Calculated properties

Q: What does HSE06 give for an O vacancy near the interface of SiO2 on both polar faces of 4H-SiC (5.2 Å into the amorphous SiO2 from interface 1, the Si face, (0001), of 4H-SiC against SiO2, total charge 0, reaction: Si-Si + a free H atom → Si• + H-Si, or a bridge of H) (remark: one path at one site in one model; more than one step, with one saddle converged; not checked against measurements)?
A: The transition-state energy with respect to the separated neutral site and free H atom is 0.13 eV.